Computed values

compound	space group	theory	DOS at EF [per eV per atom]
Cu₂Pd₆Mg	No. 136	r²SCAN	0.65
Sc₈P₃OS₄	No. 166	r²SCAN	0.38